{"formula": "Ta at the bcc Mo Σ19 (116)[1-10] symmetric tilt boundary", "case": "substituting on the most compressed Mo site, one solute atom per 0.61 nm²", "xc": "r²SCAN", "remark": "this method missed its lab check", "ΔE_seg (bulk Mo substitutional reference, negative = exothermic segregation) [eV]": 0.61}
{"formula": "W segregated to the coincidence interface between Mo(110) and body-centered cubic Ta(110)", "case": "substituting on the most open Mo site, one solute atom per 0.63 nm², matched at 9:8 surface cells, rotated by 19.5°, Ta strained by 1.1% and 1.1%", "xc": "r²SCAN", "remark": "not checked against measurements; an idealized interface, with no sites tried inside the Ta; an atom of the conductor has entered the other material", "ΔE_seg (bulk Mo substitutional reference, negative = exothermic segregation) [eV]": 0.23}
{"formula": "W impurity at the coincidence interface of (110)-oriented Mo and (0001)-oriented Ru", "case": "substituting on the most open Mo site, one solute atom per 1.05 nm², matched at 15:16 surface cells, rotated by 24.7°, Ru strained by 3% and 0.9%", "xc": "r²SCAN", "remark": "not checked against measurements; an idealized interface, with no sites tried inside the Ru", "ΔE_seg (bulk Mo substitutional reference, negative = exothermic segregation) [eV]": 0.08}
{"formula": "Re segregant at the N-terminated Mo(110)/TiN(111) coincidence interface", "case": "substituting on the most compressed Mo site, one solute atom per 0.98 nm², matched at 14:13 surface cells, rotated by 0.8°, TiN strained by 0.2% and -2.7%", "xc": "r²SCAN", "remark": "not checked against measurements; an idealized interface, with no sites tried inside the TiN", "ΔE_seg (bulk Mo substitutional reference, negative = exothermic segregation) [eV]": 0.74}
{"formula": "copper at the coincidence-lattice interface of molybdenum (110) with the tantalum-terminated (0001) face of WC-type TaN", "case": "one solute atom per 1.05 nm², matched at 15:14 surface cells, rotated by 0.4°, TaN strained by 1.4% and -0.7%", "xc": "RPBE", "remark": "not checked against measurements; an idealized interface, with no sites tried inside the TaN", "minimum segregation energy over all sites, relative to a substitutional site in bulk Mo (negative if bound) [eV]": -0.33}
{"formula": "Cl impurity at the coincidence interface of (110)-oriented Mo and (0001)-oriented Ti", "case": "one solute atom per 1.05 nm², matched at 15:14 surface cells, rotated by 0.4°, Ti strained by 1.4% and -0.6%", "xc": "r²SCAN", "remark": "not checked against measurements; an idealized interface, with no sites tried inside the Ti; the partner has distorted; a lower, rearranged form isn't counted", "minimum segregation energy over all sites, relative to a substitutional site in bulk Mo (negative if bound) [eV]": -1.96}
{"formula": "Cl segregant at the O-terminated Mo(110)/SiO2(0001) coincidence interface (SiO2 as α-quartz)", "case": "one solute atom per 1.19 nm², matched at 17:6 surface cells, rotated by 4.7°, SiO2 strained by -0.9% and -4.3%", "xc": "GGA-PBEsol", "remark": "not checked against measurements; an idealized interface, with no sites tried inside the SiO2; the partner has distorted", "minimum segregation energy over all sites, relative to a substitutional site in bulk Mo (negative if bound) [eV]": -4.00}
{"formula": "S at the coincidence interface of Mo(110) with Al-terminated α-Al2O3(0001)", "case": "one solute atom per 0.77 nm², matched at 11:4 surface cells, rotated by 7.1°, Al2O3 strained by 2.4% and -3.9%", "xc": "RPBE", "remark": "not checked against measurements; an idealized interface, with no sites tried inside the Al2O3; the cell's two interfaces act on each other across the thin layer", "minimum segregation energy over all sites, relative to a substitutional site in bulk Mo (negative if bound) [eV]": -2.45}